First-principles data

formula; system; method; remark; result
amorphous Ga-Zn oxide (Ga:Zn = 1:1); "Zn atom (bonded to 4 O; 3.11 Å from the defect) at interstitial H (charge -1; as H on metal; nearest metals Zn at 1.7 Å, Zn at 1.8 Å, Ga at 2.5 Å, Zn at 3.1 Å and Ga at 3.3 Å)"; r²SCAN; "such values missed their lab check; a learned potential made the glass; usually not the lowest form at this charge"; "C_Q (e²qQ/h) of ⁶⁷Zn 13.0 MHz; asymmetry parameter of the nuclear quadrupole interaction 0.52"
amorphous InGaZnO4; "Zn atom (bonded to 4 O; 3.06 Å from the defect) at an O vacancy (charge +2; the missing O was bonded to 3 In and 1 Ga; nearest metals Ga at 2.1 Å, In at 2.3 Å, In at 2.4 Å, In at 2.5 Å and Zn at 3.1 Å)"; HSE06 on r²SCAN geometries; "such values missed their lab check; a learned potential made the glass; includes a lasting rearrangement of the glass"; C_Q (e²qQ/h) of ⁶⁷Zn -24.9 MHz
In-Ga-Zn oxide (amorphous, 2:1:3 metal atomic ratio); "Zn atom (bonded to 5 O; 3.11 Å from the defect) at an O vacancy (charge +2; the missing O was bonded to 2 In and 2 Zn; nearest metals Zn at 2.5 Å, Zn at 2.5 Å, In at 2.5 Å, In at 3.0 Å and Zn at 3.1 Å)"; HSE06 on r²SCAN geometries; "such values missed their lab check; a learned potential made the glass"; C_Q (e²qQ/h) of ⁶⁷Zn 14.8 MHz
In-Ga-Zn oxide (amorphous, 1:3:2 metal atomic ratio); "Zn atom (bonded to 3 O and 1 H; to 3 O without the defect; 1.69 Å from the defect) at interstitial H (charge -1; as H on metal; nearest metals Zn at 1.7 Å, Zn at 1.7 Å, Zn at 2.4 Å, Zn at 3.1 Å and In at 3.1 Å)"; r²SCAN; "such values missed their lab check; a learned potential made the glass; usually not the lowest form at this charge; the sign means little, as η is near 1"; "C_Q (e²qQ/h) of ⁶⁷Zn -15.4 MHz; asymmetry parameter of the nuclear quadrupole interaction 0.96"